Computed values

Task: estimate the r2SCAN+U result for NiAlAtO6 [P42nm, #102].
Answer: hole mass (in the ab plane) 13 m_e and hole mass (along c) 7.6 m_e

Task: estimate the r2SCAN result for CsAgSiF6 [P312, #149].
Answer: hole mass (in the ab plane) 20 m_e

Task: estimate the r2SCAN result for Rb3Cd2SbO6 [C2/m, #12].
Answer: hole mass (at 13° from a) 2.5 m_e, hole mass (along b) 5.1 m_e and hole mass (at 13° from the normal to the ab plane) 5.9 m_e

Q: What does r2SCAN give for Y(ClO4)3 [P63/m, #176]?
A: The hole mass (in the ab plane) is 46 m_e and the hole mass (along c) is 15 m_e.

Q: What does r2SCAN give for CsB9H14 [P-1, #2]?
A: The hole mass (at 8° from a) is 4.8 m_e and the hole mass (at 10° from [01−1]) is 20 m_e.

Task: estimate the r2SCAN result for AgCu3Cl4 [I-42m, #121].
Answer: hole mass (in the ab plane) 2.0 m_e and hole mass (along c) 2.3 m_e

Q: What does r2SCAN give for DyCu2InO4 [P-3m1]?
A: The hole mass (in the ab plane) is 2.3 m_e and the hole mass (along c) is 16 m_e.

Q: What does r2SCAN give for Rb2Al2O(OH)6 [Aea2, #41]?
A: The hole mass (along c) is 6.0 m_e, the hole mass (along b) is 9.2 m_e and the hole mass (along a) is 20 m_e.

Q: What does r2SCAN give for Na3Cr3SiS8 [R-3m, #166]?
A: The hole mass (in the ab plane) is 1.8 m_e and the hole mass (along c) is 35 m_e.

Q: What does r2SCAN+U give for InV2O6 [C2, #5]?
A: The hole mass (at 7° from a) is 7.2 m_e, the hole mass (along b) is 8.9 m_e and the hole mass (at 7° from the normal to the ab plane) is 10 m_e.

Q: What does r2SCAN give for Ca3V2O8 [C2/m]?
A: The hole mass (along b) is 2.1 m_e, the hole mass (at 8° from c) is 2.5 m_e and the hole mass (at 8° from the normal to the bc plane) is 19 m_e.

Task: estimate the r2SCAN+rVV10 result for CsRbCuAs [Ama2].
Answer: hole mass (along c) 1.7 m_e, hole mass (along a) 2.6 m_e and hole mass (along b) 4.9 m_e